Relaxed structures from a DFT study of C on B's site at the coherent twin boundary on (111) in BAs (F-43m); a rotation twin

They can include metastable forms, forms that only their symmetry keeps from distorting, and reference structures, such as a clean host or a free molecule. Many lattices were held, and may come from another functional. Learned potentials proposed many of the starting structures, and made any amorphous part.

A periodic cell with the fault and a point defect at one site (144 As, 143 B and 1 C atoms, charge +1), relaxed in r2SCAN:
288
Lattice="10.1538 -5.8623 0 0 11.7246 0 0 0 33.2042" pbc="T T T"
As 5.077 -2.932 2.052
As 8.461 -2.931 2.052
As 0 0 2.051
As 3.385 0 2.052
As 6.769 0 2.052
As 1.692 2.931 2.051
As 5.077 2.931 2.052
As 8.462 2.931 2.052
As 0 5.862 2.052
As 3.385 5.862 2.052
As 6.77 5.862 2.053
As 1.692 8.793 2.052
B 6.769 -3.908 2.744
B 1.693 -0.977 2.742
B 5.077 -0.977 2.742
B 8.461 -0.977 2.743
B 0 1.954 2.742
B 3.385 1.954 2.741
B 6.77 1.954 2.742
B 1.693 4.885 2.742
B 5.077 4.885 2.742
B 8.462 4.886 2.743
B 0 7.817 2.744
B 3.385 7.816 2.743
As 6.769 -3.908 4.818
As 1.693 -0.977 4.815
As 5.076 -0.977 4.815
As 8.461 -0.977 4.816
As 0 1.954 4.815
As 3.385 1.954 4.814
As 6.769 1.954 4.815
As 1.692 4.885 4.815
As 5.077 4.885 4.815
As 8.462 4.886 4.816
As 0 7.816 4.818
As 3.384 7.816 4.816
B 8.463 -4.885 5.508
B 3.385 -1.955 5.506
B 6.769 -1.953 5.508
B 1.692 0.977 5.504
B 5.077 0.977 5.504
B 8.46 0.977 5.508
B -0.001 3.908 5.505
B 3.384 3.908 5.504
B 6.77 3.909 5.505
B 1.693 6.838 5.508
B 5.076 6.838 5.508
B 0.001 9.772 5.508
As 8.463 -4.884 7.581
As 6.767 -1.953 7.58
As 10.152 -1.953 7.576
As 1.693 0.977 7.575
As 5.076 0.977 7.575
As 8.459 0.978 7.581
As 3.384 3.907 7.575
As 6.771 3.909 7.576
As 1.692 6.837 7.58
As 5.076 6.837 7.581
As 0.002 9.772 7.581
As 3.384 9.769 7.577
B 8.46 -2.93 8.271
B 0.006 0.003 8.275
B 3.384 0 8.265
B 6.763 0.003 8.275
B 10.152 0 8.271
B 1.692 2.931 8.265
B 5.077 2.931 8.265
B 8.462 2.933 8.271
B 3.384 5.856 8.275
B 6.771 5.862 8.271
B 1.693 8.792 8.271
B 5.076 8.792 8.271
As 8.46 -2.929 10.364
As 0.004 0.003 10.375
As 3.385 -0.004 10.357
As 6.765 0.002 10.375
As 10.151 0 10.364
As 1.688 2.933 10.357
As 5.081 2.933 10.358
As 8.463 2.933 10.364
As 3.384 5.857 10.375
As 6.771 5.862 10.364
As 1.693 8.791 10.364
As 5.076 8.791 10.364
B 8.463 -4.883 11.063
B 6.765 -1.954 11.063
B 10.151 -1.953 11.061
B 1.712 0.988 11.063
B 5.057 0.988 11.063
B 8.459 0.979 11.063
B 3.384 3.886 11.063
B 6.771 3.909 11.061
B 1.69 6.836 11.063
B 5.078 6.835 11.063
B 0.003 9.771 11.063
B 3.385 9.768 11.061
As 8.471 -4.885 13.128
As 10.147 -1.951 13.128
As 6.763 -1.946 13.128
As 1.709 0.986 13.135
As 5.061 0.986 13.135
As 8.451 0.978 13.128
As 3.384 3.889 13.135
As 6.776 3.912 13.128
As 1.696 6.83 13.128
As 5.072 6.829 13.128
As 0.006 9.779 13.128
As 3.384 9.762 13.128
B 6.769 -3.909 13.828
B 1.712 -0.973 13.833
B 5.057 -0.973 13.833
B 8.455 -0.974 13.826
B 0.013 1.968 13.833
C 3.384 1.954 13.821
B 6.755 1.968 13.833
B 1.686 4.866 13.833
B 5.082 4.866 13.833
B 8.467 4.888 13.826
B -0.001 7.816 13.829
B 3.384 7.81 13.826
As 6.77 -3.909 15.896
As 10.148 -3.909 15.899
As 5.08 -0.982 15.898
As 8.46 -0.976 15.896
As 3.384 1.954 15.874
As 6.775 1.953 15.898
As 1.689 4.889 15.898
As 5.079 4.89 15.898
As 8.463 4.886 15.896
As 0 7.816 15.897
As 3.384 7.814 15.896
As 1.689 10.743 15.898
B 8.458 -2.929 16.588
B 0 0 16.588
B 3.385 -0.006 16.564
B 6.768 0 16.587
B 10.15 0.001 16.588
B 1.688 2.933 16.564
B 5.081 2.934 16.564
B 8.465 2.933 16.587
B 3.384 5.861 16.588
B 6.773 5.863 16.587
B 1.692 8.789 16.588
B 5.076 8.788 16.587
As 5.077 -2.932 18.658
As 8.461 -2.932 18.658
As -0.001 -0.001 18.66
As 3.384 0.008 18.651
As 6.769 -0.001 18.659
As 1.7 2.926 18.65
As 5.069 2.926 18.651
As 8.462 2.93 18.658
As 0 5.862 18.658
As 3.384 5.862 18.659
As 6.769 5.862 18.658
As 1.691 8.793 18.658
B 8.461 -4.886 19.348
B 3.384 -1.952 19.339
B 6.769 -1.955 19.348
B 1.692 0.977 19.345
B 5.077 0.976 19.345
B 8.461 0.977 19.348
B 0.002 3.906 19.339
B 3.384 3.908 19.345
B 6.767 3.907 19.339
B 1.692 6.839 19.348
B 5.076 6.838 19.348
B 0 9.77 19.348
As 8.461 -4.886 21.42
As 3.384 -1.951 21.416
As 6.769 -1.955 21.42
As 1.693 0.977 21.42
As 5.076 0.977 21.42
As 8.461 0.976 21.42
As 0.003 3.906 21.416
As 3.384 3.907 21.42
As 6.766 3.906 21.416
As 1.692 6.839 21.42
As 5.077 6.839 21.42
As -0.001 9.77 21.42
B 6.769 -3.909 22.109
B 1.692 -0.977 22.108
B 5.077 -0.977 22.108
B 8.463 -0.979 22.106
B 0 1.953 22.108
B 3.384 1.953 22.109
B 6.769 1.953 22.108
B 1.692 4.885 22.108
B 5.076 4.884 22.108
B 8.46 4.884 22.106
B 0 7.816 22.109
B 3.384 7.818 22.106
As 6.769 -3.909 24.181
As 1.692 -0.977 24.18
As 5.077 -0.977 24.18
As 8.463 -0.978 24.179
As 0 1.954 24.18
As 3.385 1.954 24.181
As 6.769 1.954 24.18
As 1.692 4.885 24.18
As 5.077 4.885 24.18
As 8.46 4.884 24.179
As 0 7.816 24.181
As 3.385 7.817 24.179
B 5.077 -2.931 24.871
B 8.462 -2.932 24.87
B -0.001 -0.001 24.87
B 3.385 0 24.871
B 6.77 -0.001 24.869
B 1.692 2.931 24.871
B 5.077 2.931 24.871
B 8.461 2.93 24.87
B 0 5.862 24.871
B 3.385 5.862 24.869
B 6.769 5.862 24.87
B 1.692 8.793 24.87
As 5.077 -2.931 26.965
As 8.462 -2.931 26.965
As 0 0 26.965
As 3.385 0 26.965
As 6.77 0 26.964
As 1.693 2.931 26.965
As 5.077 2.931 26.965
As 8.462 2.931 26.965
As 0 5.862 26.965
As 3.385 5.862 26.965
As 6.769 5.862 26.965
As 1.692 8.793 26.965
B 6.77 -3.908 27.66
B 1.693 -0.977 27.66
B 5.078 -0.977 27.66
B 8.462 -0.977 27.66
B 0 1.954 27.66
B 3.385 1.954 27.66
B 6.77 1.954 27.659
B 1.693 4.885 27.66
B 5.077 4.885 27.66
B 8.462 4.885 27.66
B 0 7.816 27.66
B 3.385 7.816 27.66
As 6.77 -3.908 29.73
As 1.693 -0.977 29.73
As 5.077 -0.977 29.73
As 8.462 -0.977 29.73
As 0 1.954 29.73
As 3.385 1.954 29.73
As 6.77 1.954 29.73
As 1.693 4.885 29.73
As 5.077 4.885 29.73
As 8.462 4.885 29.73
As 0 7.816 29.73
As 3.385 7.816 29.73
B 8.462 -4.885 30.42
B 3.385 -1.954 30.419
B 6.77 -1.954 30.419
B 1.693 0.977 30.419
B 5.078 0.977 30.42
B 8.462 0.977 30.419
B 0 3.908 30.419
B 3.385 3.908 30.42
B 6.77 3.908 30.419
B 1.693 6.839 30.419
B 5.077 6.839 30.419
B 0 9.771 30.419
As 8.462 -4.885 32.493
As 3.385 -1.954 32.493
As 6.769 -1.954 32.493
As 1.693 0.977 32.492
As 5.077 0.977 32.493
As 8.462 0.977 32.493
As 0 3.908 32.493
As 3.385 3.908 32.493
As 6.77 3.908 32.493
As 1.692 6.839 32.493
As 5.077 6.839 32.493
As 0 9.77 32.492
B 5.077 -2.931 33.183
B 8.462 -2.931 33.183
B 0 0 33.183
B 3.385 0 33.183
B 6.77 0 33.183
B 1.693 2.931 33.183
B 5.077 2.931 33.183
B 8.462 2.931 33.183
B 0 5.862 33.183
B 3.385 5.862 33.183
B 6.77 5.863 33.183
B 1.692 8.793 33.183

A periodic cell with the fault and a point defect at one site (144 As, 143 B and 1 C atoms, charge +1), relaxed in r2SCAN:
288
Lattice="10.1538 -5.8623 0 0 11.7246 0 0 0 33.2042" pbc="T T T"
As 5.072 -2.922 2.052
As 8.471 -2.932 2.052
As 3.385 0.019 2.06
As 6.776 -0.004 2.052
As 1.709 2.921 2.06
As 5.06 2.921 2.06
As 8.452 2.93 2.052
As 0.006 5.854 2.052
As 3.385 5.87 2.051
As 6.763 5.854 2.052
As 10.147 5.858 2.052
As 1.697 8.803 2.052
C 3.384 1.954 2.747
B 6.769 -3.908 2.752
B 1.686 -0.958 2.757
B 5.083 -0.958 2.757
B 8.467 -0.98 2.75
B 0.013 1.94 2.757
B 6.756 1.939 2.757
B 1.712 4.881 2.757
B 5.057 4.88 2.757
B 8.456 4.882 2.751
B 0.001 7.816 2.752
B 3.384 7.822 2.75
As 6.769 -3.908 4.82
As 10.148 -3.908 4.822
As 5.079 -0.982 4.822
As 8.463 -0.978 4.82
As 3.384 1.954 4.799
As 6.775 1.954 4.823
As 1.689 4.89 4.822
As 5.08 4.89 4.822
As 8.46 4.884 4.82
As 0 7.816 4.821
As 3.384 7.817 4.82
As 1.69 10.742 4.822
B 3.385 -1.955 5.511
B 6.773 -1.956 5.511
B 1.687 0.974 5.489
B 5.082 0.974 5.489
B 8.465 0.975 5.511
B 0 3.908 5.511
B 3.384 3.914 5.489
B 6.769 3.908 5.511
B 10.15 3.907 5.512
B 1.693 6.843 5.511
B 5.077 6.843 5.511
B 8.458 6.837 5.511
As 8.461 -4.885 7.581
As 3.384 -1.955 7.582
As 6.769 -1.955 7.581
As 1.699 0.981 7.573
As 5.069 0.981 7.573
As 8.462 0.977 7.581
As -0.001 3.908 7.581
As 3.384 3.899 7.573
As 6.77 3.908 7.581
As 1.691 6.839 7.581
As 5.077 6.839 7.58
As 0 9.769 7.581
B 5.077 -2.931 8.272
B 8.462 -2.931 8.272
B 0.002 0.001 8.263
B 3.384 0 8.269
B 6.767 0.001 8.263
B 1.692 2.931 8.269
B 5.077 2.931 8.269
B 8.461 2.931 8.272
B 0 5.862 8.272
B 3.385 5.86 8.262
B 6.769 5.862 8.271
B 1.692 8.793 8.272
As 5.076 -2.932 10.365
As 8.461 -2.931 10.365
As 0.002 0.001 10.361
As 3.384 0.001 10.364
As 6.766 0.001 10.361
As 1.693 2.931 10.364
As 5.076 2.931 10.364
As 8.462 2.931 10.365
As -0.001 5.862 10.365
As 3.384 5.859 10.361
As 6.77 5.862 10.365
As 1.692 8.793 10.365
B 8.462 -4.885 11.057
B 3.384 -1.954 11.058
B 6.768 -1.953 11.057
B 1.692 0.977 11.058
B 5.076 0.977 11.058
B 8.46 0.977 11.057
B 0 3.908 11.058
B 3.384 3.907 11.058
B 6.769 3.908 11.058
B 1.693 6.838 11.057
B 5.076 6.838 11.057
B 0 9.771 11.057
As 8.462 -4.886 13.128
As 3.385 -1.954 13.129
As 6.769 -1.953 13.128
As 1.692 0.977 13.129
As 5.077 0.977 13.129
As 8.461 0.977 13.128
As 0 3.908 13.129
As 3.384 3.908 13.129
As 6.769 3.908 13.128
As 1.693 6.839 13.128
As 5.076 6.839 13.128
As 0 9.771 13.128
B 6.769 -3.908 13.816
B 1.692 -0.977 13.818
B 5.077 -0.977 13.818
B 8.461 -0.977 13.817
B 0 1.954 13.818
B 3.384 1.954 13.818
B 6.769 1.954 13.817
B 1.692 4.885 13.818
B 5.077 4.885 13.817
B 8.461 4.885 13.817
B 0 7.816 13.816
B 3.384 7.816 13.817
As 6.769 -3.908 15.89
As 1.692 -0.977 15.891
As 5.077 -0.977 15.891
As 8.461 -0.977 15.891
As 0 1.954 15.891
As 3.384 1.954 15.891
As 6.769 1.954 15.891
As 1.692 4.885 15.891
As 5.077 4.885 15.891
As 8.462 4.885 15.891
As 0 7.816 15.89
As 3.385 7.816 15.891
B 5.077 -2.931 16.58
B 8.461 -2.931 16.581
B 0 0 16.581
B 3.385 0 16.581
B 6.769 0 16.581
B 1.692 2.931 16.581
B 5.077 2.931 16.581
B 8.462 2.931 16.58
B 0 5.862 16.58
B 3.385 5.862 16.581
B 6.769 5.862 16.58
B 1.692 8.793 16.58
As 5.077 -2.931 18.654
As 8.462 -2.931 18.654
As 0 0 18.655
As 3.385 0 18.654
As 6.769 0 18.654
As 1.692 2.931 18.654
As 5.077 2.931 18.654
As 8.462 2.931 18.654
As 0 5.862 18.654
As 3.385 5.862 18.654
As 6.769 5.862 18.654
As 1.692 8.793 18.654
B 8.461 -4.885 19.344
B 3.385 -1.954 19.344
B 6.769 -1.954 19.344
B 1.692 0.977 19.344
B 5.077 0.977 19.344
B 8.462 0.977 19.344
B 0 3.908 19.344
B 3.385 3.908 19.344
B 6.769 3.908 19.344
B 1.692 6.839 19.344
B 5.077 6.839 19.344
B 0 9.77 19.344
As 8.462 -4.885 21.417
As 3.385 -1.954 21.418
As 6.77 -1.954 21.417
As 1.692 0.977 21.417
As 5.077 0.977 21.417
As 8.462 0.977 21.417
As 0 3.908 21.417
As 3.385 3.908 21.417
As 6.77 3.908 21.417
As 1.693 6.839 21.417
As 5.077 6.839 21.417
As 0 9.771 21.417
B 6.769 -3.908 22.107
B 1.692 -0.977 22.108
B 5.077 -0.977 22.108
B 8.462 -0.977 22.108
B 0 1.954 22.108
B 3.385 1.954 22.107
B 6.769 1.954 22.107
B 1.693 4.885 22.107
B 5.077 4.885 22.107
B 8.462 4.885 22.108
B 0 7.816 22.107
B 3.385 7.816 22.108
As 6.77 -3.908 24.179
As 1.692 -0.977 24.18
As 5.078 -0.977 24.179
As 8.462 -0.977 24.179
As 0 1.954 24.179
As 3.385 1.954 24.179
As 6.77 1.954 24.179
As 1.693 4.885 24.179
As 5.077 4.885 24.179
As 8.462 4.885 24.179
As 0 7.817 24.179
As 3.385 7.816 24.179
B 5.077 -2.931 24.871
B 8.462 -2.931 24.871
B 0 -0.001 24.872
B 3.385 0 24.87
B 6.77 0 24.872
B 1.692 2.931 24.871
B 5.077 2.931 24.87
B 8.462 2.931 24.871
B 0 5.862 24.871
B 3.385 5.863 24.872
B 6.769 5.862 24.871
B 1.693 8.793 24.871
As 5.077 -2.931 26.965
As 8.462 -2.932 26.965
As 3.385 -0.001 26.964
As 6.77 -0.001 26.967
As 1.692 2.931 26.964
As 5.077 2.931 26.964
As 8.461 2.931 26.965
As 0 5.862 26.965
As 3.385 5.863 26.967
As 6.769 5.862 26.965
As 10.153 5.861 26.967
As 1.692 8.793 26.965
B 6.769 -3.909 27.661
B 1.692 -0.977 27.661
B 5.077 -0.977 27.661
B 8.464 -0.979 27.664
B 0 1.954 27.661
B 3.385 1.954 27.659
B 6.769 1.954 27.661
B 1.692 4.885 27.661
B 5.077 4.885 27.661
B 8.459 4.884 27.664
B 0 7.816 27.661
B 3.385 7.819 27.664
As 6.769 -3.909 29.73
As 10.153 -3.91 29.73
As 1.691 -0.977 29.73
As 5.078 -0.977 29.73
As 8.464 -0.979 29.735
As 3.385 1.954 29.727
As 6.77 1.953 29.73
As 1.692 4.885 29.73
As 5.076 4.886 29.73
As 8.459 4.883 29.735
As 0 7.816 29.73
As 3.384 7.819 29.735
B 6.77 -1.955 30.422
B 3.384 -1.947 30.427
B 1.692 0.977 30.416
B 5.077 0.977 30.416
B 8.463 0.976 30.422
B 0.006 3.904 30.427
B 3.385 3.908 30.417
B 6.763 3.904 30.427
B 10.153 3.907 30.422
B 1.692 6.84 30.422
B 5.076 6.84 30.422
B 8.46 6.838 30.422
As 3.384 -1.95 32.505
As 6.771 -1.955 32.494
As 1.688 0.974 32.487
As 5.081 0.974 32.487
As 8.463 0.976 32.494
As 0.003 3.906 32.505
As 3.384 3.912 32.487
As 6.766 3.906 32.505
As 10.152 3.907 32.494
As 1.693 6.841 32.494
As 5.076 6.841 32.493
As 8.46 6.837 32.494
B 5.078 -2.929 33.188
B 8.463 -2.934 33.188
B 3.384 0.022 33.188
B 6.771 -0.001 33.185
B 1.711 2.919 33.188
B 5.058 2.92 33.188
B 8.46 2.929 33.188
B 0.003 5.862 33.188
B 3.385 5.864 33.185
B 6.766 5.862 33.188
B 10.152 5.861 33.186
B 1.691 8.796 33.188

A periodic cell with the fault and a point defect at one site (144 As, 143 B and 1 C atoms, charge +1), relaxed in r2SCAN:
288
Lattice="10.1538 -5.8623 0 0 11.7246 0 0 0 33.2042" pbc="T T T"
As 0.001 0 2.037
As 5.079 -2.932 2.058
As 8.459 -2.927 2.06
As 3.39 0 2.06
As 6.77 0 2.058
As 1.696 2.936 2.06
As 5.076 2.93 2.058
As 8.46 2.926 2.06
As 0 5.864 2.058
As 3.385 5.862 2.058
As 6.764 5.863 2.06
As 1.695 8.788 2.06
B 6.77 -3.908 2.749
B 1.698 -0.98 2.726
B 5.081 -0.979 2.749
B 8.463 -0.973 2.749
B 0.001 1.96 2.726
B 3.385 1.954 2.749
B 6.766 1.952 2.749
B 1.692 4.889 2.749
B 5.074 4.883 2.749
B 8.457 4.883 2.726
B 0.001 7.817 2.749
B 3.389 7.815 2.749
As 6.769 -3.908 4.821
As 1.685 -0.973 4.812
As 5.078 -0.977 4.82
As 8.461 -0.977 4.82
As 0 1.945 4.812
As 3.386 1.954 4.821
As 6.77 1.953 4.82
As 1.693 4.885 4.82
As 5.077 4.886 4.82
As 8.47 4.89 4.812
As 0.001 7.816 4.821
As 3.385 7.816 4.82
B 8.462 -4.885 5.506
B 3.383 -1.953 5.5
B 6.77 -1.954 5.509
B 1.693 0.977 5.506
B 5.078 0.977 5.509
B 8.462 0.977 5.509
B 0.001 3.906 5.5
B 3.385 3.908 5.509
B 6.772 3.909 5.5
B 1.693 6.839 5.509
B 5.077 6.84 5.509
B 0.001 9.77 5.506
As 8.462 -4.886 7.579
As 3.382 -1.953 7.576
As 6.769 -1.954 7.58
As 1.692 0.977 7.579
As 5.078 0.977 7.58
As 8.462 0.977 7.58
As 0 3.904 7.576
As 3.385 3.908 7.58
As 6.773 3.91 7.576
As 1.693 6.839 7.58
As 5.077 6.839 7.58
As 0 9.771 7.579
B 5.076 -2.93 8.267
B 8.462 -2.932 8.269
B 0.001 0 8.27
B 3.385 0 8.268
B 6.77 0 8.27
B 1.693 2.931 8.268
B 5.079 2.932 8.267
B 8.463 2.931 8.269
B 0.001 5.86 8.267
B 3.385 5.862 8.27
B 6.77 5.863 8.268
B 1.692 8.794 8.269
As 5.076 -2.931 10.363
As 8.462 -2.932 10.363
As 0 0 10.364
As 3.385 0 10.363
As 6.77 0 10.364
As 1.693 2.931 10.363
As 5.078 2.932 10.363
As 8.462 2.931 10.363
As 0 5.861 10.363
As 3.385 5.862 10.364
As 6.77 5.862 10.363
As 1.692 8.794 10.363
B 8.462 -4.885 11.058
B 3.384 -1.954 11.058
B 6.769 -1.954 11.057
B 1.693 0.977 11.058
B 5.077 0.977 11.057
B 8.462 0.977 11.057
B 0 3.908 11.057
B 3.385 3.908 11.057
B 6.77 3.908 11.058
B 1.692 6.839 11.057
B 5.077 6.84 11.057
B 0 9.77 11.058
As 8.462 -4.885 13.128
As 3.385 -1.954 13.128
As 6.769 -1.954 13.127
As 1.693 0.977 13.128
As 5.077 0.977 13.128
As 8.462 0.977 13.128
As 0 3.908 13.128
As 3.385 3.908 13.128
As 6.77 3.909 13.128
As 1.693 6.84 13.128
As 5.077 6.84 13.128
As 0 9.771 13.128
B 6.769 -3.908 13.817
B 1.693 -0.977 13.817
B 5.077 -0.977 13.817
B 8.462 -0.977 13.817
B 0 1.954 13.817
B 3.385 1.954 13.817
B 6.769 1.954 13.817
B 1.692 4.885 13.817
B 5.077 4.885 13.817
B 8.462 4.885 13.817
B 0 7.817 13.817
B 3.385 7.817 13.817
As 6.77 -3.908 15.89
As 1.693 -0.977 15.891
As 5.077 -0.977 15.89
As 8.462 -0.977 15.89
As 0 1.955 15.89
As 3.385 1.954 15.89
As 6.77 1.955 15.89
As 1.693 4.886 15.89
As 5.077 4.886 15.89
As 8.462 4.886 15.891
As 0 7.817 15.89
As 3.385 7.817 15.89
B 5.077 -2.931 16.58
B 8.462 -2.931 16.58
B 0 0 16.58
B 3.385 0 16.58
B 6.769 0 16.58
B 1.692 2.932 16.58
B 5.077 2.931 16.58
B 8.462 2.931 16.581
B 0 5.863 16.58
B 3.385 5.863 16.58
B 6.769 5.863 16.58
B 1.692 8.794 16.58
As 5.077 -2.931 18.654
As 8.462 -2.93 18.653
As 0 0.001 18.654
As 3.385 0 18.654
As 6.769 0.001 18.654
As 1.692 2.932 18.653
As 5.077 2.932 18.654
As 8.462 2.932 18.654
As 0 5.863 18.654
As 3.385 5.863 18.654
As 6.769 5.863 18.654
As 1.693 8.794 18.654
B 8.461 -4.885 19.344
B 3.385 -1.954 19.344
B 6.769 -1.953 19.344
B 1.692 0.978 19.344
B 5.077 0.977 19.344
B 8.461 0.978 19.344
B 0 3.909 19.344
B 3.385 3.909 19.344
B 6.769 3.909 19.344
B 1.693 6.84 19.344
B 5.077 6.84 19.344
B 0 9.771 19.344
As 8.462 -4.884 21.417
As 3.385 -1.954 21.417
As 6.77 -1.953 21.417
As 1.693 0.978 21.417
As 5.077 0.978 21.417
As 8.462 0.978 21.417
As 0 3.909 21.417
As 3.385 3.909 21.417
As 6.769 3.909 21.417
As 1.693 6.84 21.417
As 5.077 6.84 21.417
As 0 9.771 21.417
B 6.769 -3.908 22.107
B 1.693 -0.977 22.107
B 5.077 -0.977 22.108
B 8.462 -0.976 22.108
B 0 1.955 22.107
B 3.385 1.955 22.107
B 6.769 1.955 22.108
B 1.692 4.886 22.108
B 5.077 4.885 22.108
B 8.461 4.886 22.107
B 0 7.817 22.107
B 3.385 7.817 22.108
As 6.77 -3.908 24.179
As 1.693 -0.976 24.178
As 5.078 -0.977 24.18
As 8.462 -0.976 24.18
As 0 1.955 24.178
As 3.385 1.955 24.179
As 6.769 1.955 24.18
As 1.692 4.887 24.18
As 5.077 4.886 24.18
As 8.462 4.886 24.178
As 0 7.818 24.179
As 3.386 7.817 24.18
B 5.079 -2.931 24.874
B 8.462 -2.93 24.871
B 0 0.001 24.869
B 3.385 0.001 24.871
B 6.769 0.001 24.871
B 1.692 2.932 24.871
B 5.075 2.931 24.874
B 8.462 2.932 24.871
B 0 5.865 24.873
B 3.385 5.863 24.872
B 6.769 5.863 24.871
B 1.693 8.794 24.871
As 5.08 -2.932 26.97
As 8.463 -2.93 26.965
As 0 0.001 26.962
As 3.385 0 26.965
As 6.77 0.001 26.965
As 1.692 2.933 26.965
As 5.074 2.93 26.97
As 8.461 2.932 26.965
As 0 5.867 26.97
As 3.385 5.863 26.965
As 6.769 5.862 26.965
As 1.694 8.794 26.965
B 6.776 -3.911 27.667
B 1.693 -0.976 27.658
B 5.079 -0.977 27.663
B 8.462 -0.975 27.663
B 0.001 1.955 27.658
B 3.379 1.951 27.667
B 6.769 1.954 27.663
B 1.693 4.887 27.663
B 5.076 4.885 27.663
B 8.462 4.886 27.658
B 0.001 7.825 27.668
B 3.386 7.817 27.663
As 6.773 -3.91 29.742
As 1.697 -0.979 29.725
As 5.079 -0.978 29.731
As 8.462 -0.975 29.731
As 0.001 1.959 29.725
As 3.381 1.953 29.742
As 6.768 1.954 29.731
As 1.692 4.888 29.731
As 5.076 4.884 29.731
As 8.458 4.884 29.725
As 0 7.821 29.742
As 3.387 7.816 29.731
B 8.481 -4.895 30.425
B 3.387 -1.955 30.422
B 6.773 -1.954 30.425
B 1.674 0.967 30.425
B 5.076 0.975 30.425
B 8.461 0.98 30.425
B 0.001 3.911 30.423
B 3.382 3.908 30.425
B 6.768 3.908 30.422
B 1.694 6.843 30.425
B 5.08 6.837 30.425
B 0.001 9.793 30.425
As 8.478 -4.894 32.501
As 3.392 -1.958 32.493
As 6.775 -1.962 32.493
As 1.677 0.968 32.501
As 5.068 0.977 32.493
As 8.467 0.986 32.493
As 0 3.916 32.493
As 3.379 3.9 32.493
As 6.763 3.905 32.492
As 1.689 6.849 32.493
As 5.087 6.839 32.493
As 0 9.79 32.501
B 5.083 -2.934 33.192
B 8.481 -2.935 33.199
C 0.001 0.001 33.188
B 3.372 -0.014 33.198
B 6.77 0.001 33.194
B 1.673 2.927 33.198
B 5.072 2.929 33.192
B 8.456 2.95 33.198
B 6.783 5.848 33.198
B 0.001 5.869 33.192
B 3.385 5.863 33.194
B 1.699 8.813 33.198
